First-principles data

r2SCAN run on Ca4Ga2Ge5 [P2/m, no. 10] finished: unscreened Drude plasma energy = 3.47 eV, lowest of the three principal unscreened plasma energies = 3.19 eV, energy of the lowest plasmon mode = 13.43 eV, solar absorptance of an opaque sample = 49 %, luminous transmittance of a 10 nm thick film = 24 %, width of the hyperbolic frequency range = 0.00 eV
r2SCAN run on Sc6Ag5Zn [Immm, no. 71] finished: unscreened Drude plasma energy = 4.50 eV, lowest of the three principal unscreened plasma energies = 4.38 eV, energy of the lowest plasmon mode = 11.37 eV, negative of the ratio of the real to the imaginary part of the permittivity at 633 nm = 0.23, solar absorptance of an opaque sample = 43 %, luminous transmittance of a 10 nm thick film = 48 %
r2SCAN run on Cu3Al [Pmmm, no. 47] finished: unscreened Drude plasma energy = 8.55 eV, lowest of the three principal unscreened plasma energies = 8.33 eV, energy of the lowest plasmon mode = 14.67 eV, negative of the ratio of the real to the imaginary part of the permittivity at 633 nm = 2.4, solar absorptance of an opaque sample = 22 %, luminous transmittance of a 10 nm thick film = 46 %
r2SCAN run on Mg12RhZn6 [R-3] finished: unscreened Drude plasma energy = 4.48 eV, lowest of the three principal unscreened plasma energies = 4.13 eV, energy of the lowest plasmon mode = 11.48 eV, negative of the ratio of the real to the imaginary part of the permittivity at 633 nm = 0.97, solar absorptance of an opaque sample = 22 %, luminous transmittance of a 10 nm thick film = 16 %
r2SCAN run on Mg2IrZn [Pmmn, no. 59] finished: unscreened Drude plasma energy = 5.14 eV, lowest of the three principal unscreened plasma energies = 4.52 eV, energy of the lowest plasmon mode = 15.02 eV, negative of the ratio of the real to the imaginary part of the permittivity at 633 nm = 0.33, solar absorptance of an opaque sample = 36 %, luminous transmittance of a 10 nm thick film = 23 %
r2SCAN run on SrFe3Si2 [P63/mmc, no. 194] finished: unscreened Drude plasma energy = 4.39 eV, lowest of the three principal unscreened plasma energies = 1.28 eV, energy of the lowest plasmon mode = 15.47 eV, negative of the ratio of the real to the imaginary part of the permittivity at 633 nm = 0.34, solar absorptance of an opaque sample = 46 %, luminous transmittance of a 10 nm thick film = 41 %
r2SCAN run on CuIn [Cmcm, no. 63] finished: unscreened Drude plasma energy = 8.60 eV, lowest of the three principal unscreened plasma energies = 8.10 eV, energy of the lowest plasmon mode = 11.74 eV, negative of the ratio of the real to the imaginary part of the permittivity at 633 nm = 0.63, solar absorptance of an opaque sample = 19 %, luminous transmittance of a 10 nm thick film = 18 %
r2SCAN run on CrB-type HfAl [Cmcm] finished: unscreened Drude plasma energy = 4.82 eV, lowest of the three principal unscreened plasma energies = 3.55 eV, energy of the lowest plasmon mode = 17.16 eV, solar absorptance of an opaque sample = 46 %, luminous transmittance of a 10 nm thick film = 27 %, width of the hyperbolic frequency range = 0.00 eV
r2SCAN run on Ni4CuSb [C2/m, no. 12] finished: unscreened Drude plasma energy = 4.83 eV, lowest of the three principal unscreened plasma energies = 4.14 eV, energy of the lowest plasmon mode = 17.11 eV, negative of the ratio of the real to the imaginary part of the permittivity at 633 nm = 0.36, solar absorptance of an opaque sample = 37 %, luminous transmittance of a 10 nm thick film = 32 %
r2SCAN run on Dy3Tl5 [Cmcm] finished: unscreened Drude plasma energy = 3.29 eV, lowest of the three principal unscreened plasma energies = 3.13 eV, energy of the lowest plasmon mode = 11.29 eV, negative of the ratio of the real to the imaginary part of the permittivity at 633 nm = 0.28, solar absorptance of an opaque sample = 37 %, luminous transmittance of a 10 nm thick film = 22 %
r2SCAN run on Sr2RhPtZn [Imm2, no. 44] finished: unscreened Drude plasma energy = 4.16 eV, lowest of the three principal unscreened plasma energies = 3.24 eV, energy of the lowest plasmon mode = 9.60 eV, negative of the ratio of the real to the imaginary part of the permittivity at 633 nm = 0.05, solar absorptance of an opaque sample = 48 %, luminous transmittance of a 10 nm thick film = 37 %
r2SCAN run on La2CuSiN [P21/m] finished: unscreened Drude plasma energy = 2.20 eV, lowest of the three principal unscreened plasma energies = 1.34 eV, energy of the lowest plasmon mode = 12.81 eV, solar absorptance of an opaque sample = 59 %, luminous transmittance of a 10 nm thick film = 43 %, width of the hyperbolic frequency range = 0.00 eV
r2SCAN run on ZrNiAl4 [Cmcm] finished: unscreened Drude plasma energy = 3.25 eV, lowest of the three principal unscreened plasma energies = 3.01 eV, energy of the lowest plasmon mode = 16.67 eV, solar absorptance of an opaque sample = 41 %, luminous transmittance of a 10 nm thick film = 15 %, width of the hyperbolic frequency range = 0.00 eV
r2SCAN run on YPd12Sn3 [P4/mmm, no. 123] finished: unscreened Drude plasma energy = 2.41 eV, lowest of the three principal unscreened plasma energies = 1.91 eV, negative of the ratio of the real to the imaginary part of the permittivity at 633 nm = 0.16, solar absorptance of an opaque sample = 38 %, luminous transmittance of a 10 nm thick film = 17 %, width of the hyperbolic frequency range = 0.00 eV
r2SCAN run on Th3Tl5 [Cmcm] finished: unscreened Drude plasma energy = 2.60 eV, lowest of the three principal unscreened plasma energies = 2.48 eV, energy of the lowest plasmon mode = 11.46 eV, negative of the ratio of the real to the imaginary part of the permittivity at 633 nm = 0.09, solar absorptance of an opaque sample = 39 %, luminous transmittance of a 10 nm thick film = 19 %
r2SCAN run on Zn2Ga5Al5 [C2/m, no. 12] finished: unscreened Drude plasma energy = 8.57 eV, lowest of the three principal unscreened plasma energies = 7.42 eV, energy of the lowest plasmon mode = 14.20 eV, negative of the ratio of the real to the imaginary part of the permittivity at 633 nm = 1.4, solar absorptance of an opaque sample = 13 %, luminous transmittance of a 10 nm thick film = 9 %
r2SCAN run on La3Pt4Al2 [C2/m, no. 12] finished: unscreened Drude plasma energy = 3.57 eV, lowest of the three principal unscreened plasma energies = 2.92 eV, energy of the lowest plasmon mode = 12.55 eV, negative of the ratio of the real to the imaginary part of the permittivity at 633 nm = 0.33, solar absorptance of an opaque sample = 42 %, luminous transmittance of a 10 nm thick film = 35 %
r2SCAN run on AuGe [Fddd, no. 70] finished: unscreened Drude plasma energy = 8.13 eV, lowest of the three principal unscreened plasma energies = 7.42 eV, energy of the lowest plasmon mode = 12.48 eV, negative of the ratio of the real to the imaginary part of the permittivity at 633 nm = 1.1, solar absorptance of an opaque sample = 18 %, luminous transmittance of a 10 nm thick film = 16 %
r2SCAN run on ScRuGe [Pnma] finished: unscreened Drude plasma energy = 3.19 eV, lowest of the three principal unscreened plasma energies = 2.32 eV, energy of the lowest plasmon mode = 18.81 eV, solar absorptance of an opaque sample = 48 %, luminous transmittance of a 10 nm thick film = 24 %, width of the hyperbolic frequency range = 0.00 eV
r2SCAN run on La3Ni4P4O2 [I4/mmm, no. 139] finished: unscreened Drude plasma energy = 3.70 eV, lowest of the three principal unscreened plasma energies = 0.32 eV, energy of the lowest plasmon mode = 15.60 eV, solar absorptance of an opaque sample = 51 %, luminous transmittance of a 10 nm thick film = 52 %, width of the hyperbolic frequency range = 0.46 eV
r2SCAN run on Sc6Ni16Al7 [Fm-3m, no. 225] finished: unscreened Drude plasma energy = 3.20 eV, energy of the lowest plasmon mode = 15.32 eV, negative of the ratio of the real to the imaginary part of the permittivity at 633 nm = 0.40, solar absorptance of an opaque sample = 37 %, luminous transmittance of a 10 nm thick film = 29 %, mean ε2 over 800–2500 nm (interband only, no Drude term) = 39
r2SCAN run on HfRhCu4 [F-43m, no. 216] finished: unscreened Drude plasma energy = 3.90 eV, energy of the lowest plasmon mode = 6.75 eV, solar absorptance of an opaque sample = 41 %, luminous transmittance of a 10 nm thick film = 19 %, mean ε2 over 800–2500 nm (interband only, no Drude term) = 42
r2SCAN run on RhPdAl2 [P4/mmm, no. 123] finished: unscreened Drude plasma energy = 6.62 eV, lowest of the three principal unscreened plasma energies = 5.07 eV, energy of the lowest plasmon mode = 19.48 eV, negative of the ratio of the real to the imaginary part of the permittivity at 633 nm = 0.39, solar absorptance of an opaque sample = 36 %, luminous transmittance of a 10 nm thick film = 48 %
r2SCAN run on ThRu2Si2 [I4/mmm, no. 139] finished: unscreened Drude plasma energy = 4.48 eV, lowest of the three principal unscreened plasma energies = 3.58 eV, energy of the lowest plasmon mode = 16.68 eV, solar absorptance of an opaque sample = 51 %, luminous transmittance of a 10 nm thick film = 28 %, width of the hyperbolic frequency range = 0.00 eV
r2SCAN run on V6RhAl [Pm-3, no. 200] finished: unscreened Drude plasma energy = 2.90 eV, energy of the lowest plasmon mode = 10.35 eV, negative of the ratio of the real to the imaginary part of the permittivity at 633 nm = 0.19, solar absorptance of an opaque sample = 33 %, luminous transmittance of a 10 nm thick film = 14 %, mean ε2 over 800–2500 nm (interband only, no Drude term) = 67
r2SCAN run on YSc4Ag5 [P4/mmm, no. 123] finished: unscreened Drude plasma energy = 4.66 eV, lowest of the three principal unscreened plasma energies = 3.67 eV, energy of the lowest plasmon mode = 11.11 eV, negative of the ratio of the real to the imaginary part of the permittivity at 633 nm = 0.35, solar absorptance of an opaque sample = 41 %, luminous transmittance of a 10 nm thick film = 51 %
r2SCAN run on Ca6AuZn5 [Cmmm, no. 65] finished: unscreened Drude plasma energy = 5.18 eV, lowest of the three principal unscreened plasma energies = 4.84 eV, energy of the lowest plasmon mode = 11.53 eV, negative of the ratio of the real to the imaginary part of the permittivity at 633 nm = 0.98, solar absorptance of an opaque sample = 28 %, luminous transmittance of a 10 nm thick film = 46 %
r2SCAN+rVV10 run on La3Sb2Se [P-3m1, no. 164] finished: unscreened Drude plasma energy = 3.14 eV, lowest of the three principal unscreened plasma energies = 2.73 eV, energy of the lowest plasmon mode = 1.00 eV, width Δ(ħω) of the transparency band above the plasmon = 0.19 eV, solar absorptance of an opaque sample = 64 %, luminous transmittance of a 10 nm thick film = 43 %
r2SCAN run on YCoNi [P-6m2, no. 187] finished: unscreened Drude plasma energy = 1.86 eV, energy of the lowest plasmon mode = 12.77 eV, solar absorptance of an opaque sample = 40 %, luminous transmittance of a 10 nm thick film = 16 %, mean ε2 over 800–2500 nm (interband only, no Drude term) = 41
r2SCAN run on Y3RuCu [Pmmn, no. 59] finished: unscreened Drude plasma energy = 2.90 eV, lowest of the three principal unscreened plasma energies = 2.60 eV, energy of the lowest plasmon mode = 11.21 eV, negative of the ratio of the real to the imaginary part of the permittivity at 633 nm = 0.01, solar absorptance of an opaque sample = 41 %, luminous transmittance of a 10 nm thick film = 23 %
r2SCAN run on Ba3Al5 [P63/mmc] finished: unscreened Drude plasma energy = 2.51 eV, lowest of the three principal unscreened plasma energies = 2.37 eV, energy of the lowest plasmon mode = 10.35 eV, solar absorptance of an opaque sample = 46 %, luminous transmittance of a 10 nm thick film = 25 %, width of the hyperbolic frequency range = 0.00 eV
r2SCAN run on Dy4Ir7Ge6 [Im-3m, no. 229] finished: unscreened Drude plasma energy = 2.51 eV, energy of the lowest plasmon mode = 17.66 eV, solar absorptance of an opaque sample = 53 %, luminous transmittance of a 10 nm thick film = 17 %, mean ε2 over 800–2500 nm (interband only, no Drude term) = 12